According to PET-OMat-S (machine-learned potential), In1 Li5 P1 (space group P4/mmm) (remark: without LO-TO splitting) has a highest phonon wavenumber at q = 0 (without LO–TO splitting) of 451 1/cm.
According to PET-OMAD-S (machine-learned potential), In1 Li1 Sn1 (space group P6$_3$/mmc) (remark: without LO-TO splitting) has a highest phonon wavenumber at q = 0 (without LO–TO splitting) of 273 1/cm.